DFT results

When a dilute Si solute in Al (Fm-3m) is calculated with DFT-r2SCAN (remark: it replaces Al), the heat of solution from its element is 0.60 eV, the heat of solution at saturation is 0.60 eV, the change of volume is -2.4 Å³ per solute atom and the strongest binding with a neighbouring vacancy is 0.09 eV.
When a dilute Y solute in L10 NiPt (P4/mmm) is calculated with DFT-r2SCAN (remark: it replaces Ni; with a chemical potential of -0.16 eV for the replaced atom), the heat of solution from its element is -1.67 eV.
When a dilute Ir impurity in tetragonal Pt2Si is calculated with DFT-r2SCAN (remark: it replaces Pt; with a chemical potential of -0.92 eV for the replaced atom), the heat of solution from its element is -0.89 eV.
When a dilute Ru impurity in tetragonal Sn2Mg4Sr (P4_2/mnm, No. 136) is calculated with DFT-r2SCAN (remark: it replaces Mg; with a chemical potential of 0.0 eV for the replaced atom), the heat of solution from its element is 1.05 eV.
We ran r²SCAN+rVV10 on a dilute Co impurity in half-Heusler BiAuCa (remark: it replaces Au; with a chemical potential of -0.51 eV for the replaced atom) and found that its heat of solution from its element is 1.19 eV.
When a dilute Sb impurity in layered perovskite IrSr2O4 is calculated with DFT-r2SCAN (remark: it replaces Ir; with a chemical potential of -0.06 eV for the replaced atom), the heat of solution from its element is -2.63 eV.
We ran DFT-r2SCAN on a dilute W solute in Ti3Sb (Pm-3n) (remark: it replaces Sb; with a chemical potential of -1.78 eV for the replaced atom) and found that its heat of solution from its element is -0.14 eV.
We ran DFT-r2SCAN on a dilute Cu impurity in L12-ordered Pt3Ni (remark: it replaces Ni; with a chemical potential of -0.31 eV for the replaced atom) and found that its heat of solution from its element is -0.53 eV.